First-principles data

crystal & symmetry & system & functional & remark & result & experiment \\
\hline
CuO & P4$_2$/mmc & point defect As$_{O}$, 1 in every 16 substituted & PBEsol & - & lattice constant a 2.945 Å; lattice constant c 5.148 Å; mean distance from the doped site to its 4 nearest neighbours 2.246 Å; change in volume per atom 4.273 % & - \\
NbWS$_4$ & P$\bar{6}$m2 & point defect Br$_{S}$ (next to 3 Nb), 1 in every 16 substituted & LDA & - & density of states within about 0.4 eV of the Fermi level 0.276 states/eV per atom & - \\
SnSi$_5$C$_6$ & R3 & point defect Ga$_{Sn}$, 1 in every 4 substituted & PBEsol & - & calculated widest gap near the Fermi level 2.207 eV; calculated gap between filled and empty levels 0.000 eV & - \\
W$_2$Pt$_4$NiSi$_5$ & Pm & - & AM05 & - & density of states within about 0.4 eV of the Fermi level 0.441 states/eV per atom & - \\
hexagonal GaTe & P63/mmc & - & PBE+D3(BJ) & - & formation energy -0.31 eV per atom & GaTe (C2/m): formation enthalpy -78 kJ/mol, or -0.40421 eV/atom (298 K, calorimetry) \\
HfSnS4 & Imma & - & PBE & - & electron effective mass 0.18 electron masses & - \\
Sr6AlGaN6 & P-6 & C substituting for N (next to 1 Ga), 1 in 12 & r2SCAN+D3(BJ)-ATM & - & net spin moment of the cell 1 μB; largest spin moment on one atom 0.462 μB & - \\
ZnHgSeTe & R3m & (11$\bar{2}$0) facet, 8.6 Å slab & PBEsol+D3 & doubtful: it includes the strain energy of another functional's geometry & surface energy 0.34 J/m² & - \\